formula	functional	remark	log10(compensating charge concentration [cm^-3])
BAs, doped with 10^18.83 cm⁻³ Be, grown at 900 °C with anion share 0 and 10^−1 bar of hydrogen, annealed at 600 °C	HSE (25% exact exchange, 33% in cubic BN) defect energies in mass action	an upper limit	12